[PBE] Cu2ClBr [P3m1], -0.8% biaxial strain in the (0001) plane: directionally averaged hole effective mass (harmonic mean) = 0.686 m_e, E_strain = 0.665 meV atom⁻¹, direction-averaged in-plane stress σ_ip (positive for tension) = -0.516 GPa
[HSE03] Mn2MgS4 [Fd-3m] (remark: doubtful: the run may have ended in a false, metastable or unconverged electronic or spin state): maximum local spin moment = 2.120 Bohr magnetons
[r2SCAN] ReSSe, sheet (remark: doubtful): vacuum work function = 4.4 eV
[LAK] ZrTaC2 [P-6m2], at 6 GPa: density of electronic states g(E) within roughly 0.2 eV on either side of the Fermi level = 0.268 states/eV per atom, average electron speed at the Fermi level = 6.326 10⁵ m/s